Within PBEsol on rescaled r2SCAN geometries, (111) cleavage through a layer of substitutional Nb on Al sites in Al (space group Fm-3m) (3.63 Nb per nm² or 1 per 4 primitive cells of the plane, neutral cell, cut between atomic planes 2.30 Å apart) (remark: not checked against measurements) is found to have a change in the rigid work of separation per Nb atom (from the pure crystal's) of 0.68 eV, a peak traction (in rigid separation, estimated at r2SCAN's peak opening) of 14.9 GPa and a relative change in the peak traction (from the pure crystal's, estimated at r2SCAN's peak opening) of 22.9 %.